Na2LiCu3C6 (space group R32); DFT (r2SCAN); volume 18.3 Å3/atom
InAu2Al2P5 (space group C222_1, No. 20); DFT-PBEsol; calculated band gap 0.00 eV